Computed values

- akimotoite (magnesium metasilicate), Te-on-Si substitution, on 1 of 8 sublattice sites: r2SCAN+rVV10 substitution energy E_sub 8.56 eV